Computed values

Within MACE-MPA-0 (machine-learned potential), Sc$_{2}$In$_{2}$GaN$_{5}$ in No. 166 (remark: without LO-TO splitting) is found to have a highest Γ-point phonon frequency of 547 cm-1.
NaLaTe2 in R-3m was studied in r2SCAN+D3(BJ) (remark: without LO-TO splitting), where its highest Γ-point phonon frequency equals 160 cm-1.